First-principles data

| Compound | Space group | Case | Method | Remark | Result |
|---|---|---|---|---|---|
| tetragonal LaVO4 | I4_1/amd, no. 141 | - | DFT-r2SCAN | - | highest polar longitudinal optical phonon frequency 942 cm⁻¹ |
| Cu2ZnO4 | Fd-3m | at 600 K | DFT-r2SCAN | - | frequency at 50% cumulative lattice thermal conductivity 72 cm⁻¹; frequency at 90% cumulative lattice thermal conductivity 205 cm⁻¹ |
| β-Na2S2 | - | - | r2SCAN with spin–orbit coupling | - | undoped electrical conductivity over relaxation time at 900 K 0.00049 ×10¹⁸ per Ω m s |
| In1 Se4 Sn2 | I-42d, no. 122 | for T = 300 K | r2SCAN+rVV10 | - | frequency at 50% cumulative lattice thermal conductivity 23 cm⁻¹; frequency at 90% cumulative lattice thermal conductivity 75 cm⁻¹ |
| Ge1 Si1 Ti1 | C2/c, no. 15 | - | DFT-r2SCAN | without LO-TO splitting | highest Γ-point phonon frequency 379 cm⁻¹ |
| Cd4 Mg1 Te5 | I-4m2, no. 119 | for T = 300 K | r2SCAN+rVV10 | - | phonon thermal conductivity along the a axis 3.7 W m-1 K-1; κL along b 3.7 W m-1 K-1; lattice part of the thermal conductivity along c 3.0 W m-1 K-1 |
| Nd2MgSnO6 | P21/c | at 600 K | DFT-r2SCAN | - | frequency at 50% cumulative lattice thermal conductivity 53 cm⁻¹; frequency at 90% cumulative lattice thermal conductivity 177 cm⁻¹ |
| Cr1 Ga1 Se3 | Cmc2_1, no. 36 | - | r2SCAN+rVV10 | - | u_rms(Se) along a at 298 K 0.088 angstrom; root mean square displacement (RMSD) of Se along the crystallographic b axis at 298 K 0.100 angstrom; root mean square atomic displacement (Se, ∥ c, 298 K) 0.093 angstrom |